First-principles data

compound; space group; theory; formation energy from the elements [eV atom⁻¹]
Tl2Lu3Cu5S8; Cm; DFT-r2SCAN; -1.18